* Si [No. 227], (111) cleavage through a layer of substitutional Ge on Si sites, 3.9 Ge per nm² or 1 per 2 primitive cells of the plane, neutral cell, cut between atomic planes 2.36 Å apart: DFT (r2SCAN) (remark: not checked against measurements) change in work of separation per Ge solute atom vs. the undoped crystal, without surface relaxation -0.16 eV, maximum traction under rigid separation 21.5 GPa, relative change in cohesive strength (peak traction) vs. the pure crystal -3.2 %